According to DFT (PBEsol), Hf3O5 (C2/c) (on the lattice of Ti3O5) (remark: doubtful: the average over energy may be far from the value at the Fermi level itself, and can even change the other way) has a density of states N(E) averaged over approximately E_F ± 0.4 eV of 0.286 states/eV per atom.
At the DFT-LDA level, TaWMo2Si2Ge6 (Imm2, #44) (remark: doubtful: it includes the strain energy of another functional's geometry) shows a formation energy of -0.25 eV per atom.
According to DFT (PBEsol), Ge3Si8C (P3m1, #156) has an average volume per atom of 19.0 Å³ per atom.
According to DFT (PBEsol), a free-standing 2D crystal of ordered WS1.5Te0.5 (remark: doubtful) has a m_e* of 0.48 m_0.